{"compound": "cubic BaPbHfNbO₆", "space_group": "F4̄3m, No. 216", "method": "DFT-HSE06", "remark": "doubtful: it includes the strain energy of another functional's geometry", "mixing energy relative to Ba₂HfNbO₆ and Pb₂HfNbO₆ in the Fm3̄m structure [meV/atom]": 1.141}